Calculated properties

* LaY5Al4 (#123), neutral V_La, 40-atom cell, chemical potentials of the pure elements: PET-OMat-S (machine-learned potential) defect formation enthalpy ΔHf 1.53 eV